Calculated properties

Task: estimate the r2SCAN+rVV10 result for the etch step Cl2(g) → Cl (on 1 Hf and 1 O) + Cl (on 2 Hf), with the surface's Hf-O formed, and Hf-O parted (Cl2 breaking its Cl-Cl bond) on bare (001) surface of monoclinic HfO2 (surface unit cell of 1.06 nm²) (remark: the saddle covers only a later part of the step; the saddle may be that of another motion; the surface is metastable, as it has a lower form).
Answer: Bader charge of the reacting Hf atom at the transition state 2.65 e and Bader charge of the reacting O atom at the transition state -0.93 e